Simulation summary

formula; system; functional; remark; result
dissociation step *Mo(CO)4 → *Mo(CO)3 + *CO on the (110) facet of Mo; -; rev-vdW-DF2; this method puts whole depositions too far uphill; reaction energy for separately adsorbed reactants and products -0.28 eV
clean Ru(0001); "reaction AlMe3 → C3H8Al* + H* (by C-H scission; AlMe3 = trimethylaluminium), lateral cell area: 1.01 nm²"; RPBE//r2SCAN+rVV10; "not checked against measurements; other bonds change too"; energy of the adsorbed products relative to the separated reactants -1.10 eV